{"formula": "Ti2TcO6", "sg": "P-421m", "xc": "r2SCAN+U", "largest atomic moment [μB]": 1.59, "magnetisation [T]": 0.00, "lead of parallel spins over the best other order [meV per magnetic atom]": -102}
{"formula": "PdP", "sg": "Pnma", "case": "without spin polarization", "xc": "r2SCAN+rVV10", "volume [Å³/atom]": 14.5}
{"formula": "LiMgNbO4", "sg": "P4122", "xc": "G0W0 with the Bethe-Salpeter equation (from r2SCAN)", "computed optical gap by G0W0 and the Bethe-Salpeter equation [eV]": 4.80, "energy of the lowest direct exciton by G0W0 and the Bethe-Salpeter equation [eV]": 4.84, "computed binding energy of the exciton that the optical gap counts [eV]": 1.50}
{"formula": "Ba5Ta2W2O13", "sg": "Cmcm", "xc": "DFT-r2SCAN", "formation energy [eV/atom]": -2.89}
{"formula": "VCr3Ni3", "sg": "Pm", "xc": "DFT-r2SCAN", "remark": "the magnetic order is undecided", "largest atomic moment [μB]": 2.63, "magnetisation [T]": 0.09, "size of the spin polarisation at Fermi level [%]": 16}
{"formula": "K5TiWO2F11", "sg": "Cm", "xc": "DFT-r2SCAN", "magnetic moment [μB/atom]": 0.00}
{"formula": "W2Mo2Mn", "sg": "P4/nmm", "xc": "DFT-r2SCAN", "volume [Å³/atom]": 15.2}
{"formula": "Y3NiHfN5", "sg": "C2/m", "xc": "DFT-r2SCAN", "remark": "the magnetic order is undecided", "magnetic moment [μB/atom]": 0.02}
{"formula": "AgCuF4", "sg": "P21", "xc": "DFT-r2SCAN", "largest altermagnetic splitting [eV]": 0.22, "mean altermagnetic splitting [eV]": 0.041, "lead of the best altermagnetic order over the best other [meV per magnetic atom]": 13.3}
{"formula": "ZrS3", "sg": "P21/m", "xc": "r2SCAN+rVV10", "density [g/cm³]": 3.72, "energy above competing phases [meV/atom]": -92, "cohesive energy [eV/atom]": 5.24, "experiment": "density 3.82 g/cm³"}
{"formula": "BiGaTiS5", "sg": "P3", "xc": "r2SCAN+rVV10", "computed least direct gap [eV]": 0.41}
{"formula": "YMnB2", "sg": "Pnma", "xc": "DFT-r2SCAN", "density [g/cm³]": 5.51, "energy above competing phases [meV/atom]": 46, "cohesive energy [eV/atom]": 5.40, "states at Fermi level [per eV per atom]": 0.08}
{"formula": "Mn3AlAs3", "sg": "Cmcm", "xc": "r2SCAN+rVV10", "magnetic moment [μB/atom]": 0.39}
{"formula": "Cr3GeC", "sg": "Cmcm", "case": "j: 0.57, double counting: fixed, bands: pbesol, kelvin: 600", "xc": "PBEsol+DMFT at 600 K with J = 0.57 eV and a fixed double counting", "magnetic ions' share of the states at the poorer edge of the gap by DMFT, taken as 0 if there is no gap or a wide band sets it [%]": 0.00}
{"formula": "InSbSiSe5", "sg": "P3m1", "xc": "r2SCAN+rVV10", "computed band gap [eV]": 0.00}
{"formula": "Y2TiN2", "sg": "P4/nmm", "xc": "DFT-r2SCAN", "largest atomic moment [μB]": 0.42, "magnetisation [T]": 0.00, "size of the spin polarisation at Fermi level [%]": 0.00, "lead of parallel spins over the best other order [meV per magnetic atom]": -28}
{"formula": "TiRu2O6", "sg": "Cmmm", "xc": "DFT-r2SCAN", "computed band gap [eV]": 0.00}
{"formula": "LuCoC", "sg": "P4/mmm", "xc": "PBEsol+DMFT at 600 K with a fixed double counting, paramagnetic", "paramagnet's gap by DMFT [eV]": 0.0, "mass enhancement by DMFT": 2.51, "electronic heat capacity coefficient γ by DMFT, per formula unit [mJ/(mol K²)]": 27.3, "largest instantaneous local moment along one axis by DMFT [μB]": 1.55, "paramagnet's largest lasting local moment along one axis by DMFT [μB]": 0.70}
{"formula": "brookite TiO2", "sg": "Pbca", "case": "(001) surface", "xc": "DFT-r2SCAN", "surface energy [J/m2]": 1.05, "experiment": "TiO2 (brookite, Pbca): mean surface energy 1 J/m² (calorimetry)"}
{"formula": "ScZnGe2", "sg": "P4/nmm", "case": "without spin polarization", "xc": "DFT-r2SCAN", "formation energy [eV/atom]": -0.44}
{"formula": "Ba2AgScO4 (110)", "sg": "P4/mmm", "xc": "DFT-r2SCAN", "ionization potential [eV]": 4.91}
{"formula": "AlHfO2(BO3)", "sg": "Cc", "xc": "DFT-r2SCAN", "formation energy [eV/atom]": -3.24}
{"formula": "AgTaS3", "sg": "P31", "xc": "G0W0 from r2SCAN (with r2SCAN's spin-orbit coupling added)", "computed least direct gap by G0W0 with spin-orbit coupling [eV]": 1.78, "computed excess of the least direct gap over the band gap by G0W0 with spin-orbit coupling [eV]": 0.20}
{"formula": "YCrSbO6", "sg": "Cc", "xc": "r2SCAN+U", "magnetic moment [μB/atom]": 0.22}